Simulation summary

tetragonal (P42/nmc) phase of Hf₀.₅Zr₀.₅O₂ with cation-site Y on 12.5% of cation sites and anion-site F on 6.25% of anion sites, zero stress, one Hf₁₄Zr₁₄Y₄O₆₀F₄ special quasirandom structure (SQS) | r2SCAN+rVV10 (remark: the tetragonal cell is distorted, and is tetragonal only on average; the cell is held, and may deform if free) | average dynamical charge of Y, Born (transverse): 3.92 e | average dynamical charge of Hf, Born (transverse): 5.22 e | average dynamical charge of Zr, Born (transverse): 5.32 e | average dynamical charge of O, Born (transverse): -2.61 e | average dynamical charge of F, Born (transverse): -1.60 e